When Si replacing C (Si_{C}) (site 4 of 4) in Ta7NbC8 in P2/m (sublattice concentration 1/16) is calculated with r²SCAN, the unit cell dimension a is 5.526 Å, the lattice parameter b is 3.189 Å, the cell parameter along the c axis is 10.58 Å, the avg. dopant–NN distance (6 neighbors) is 2.422 Å and the volume change per atom is 3.177 %.